First-principles data

- gas-phase dissociative electron attachment e⁻ + SiH3(StBu) → SiH3 + StBu⁻: B2GP-PLYP-D3(BJ)//ωB97X-D3(BJ) (remark: not checked against measurements) thermochemical onset at 0 K 1.59 eV
- MoO2Br2* dissociation to MoOBr2* and O* on the Mo/N termination of β-Mo2N(001): rev-vdW-DF2 (remark: this method missed its lab check; it probably has a faster way to split; further bonds break past the saddle) Ea from the adsorbed reactant 1.61 eV, Ea,app (from the gas-phase reactant) -3.90 eV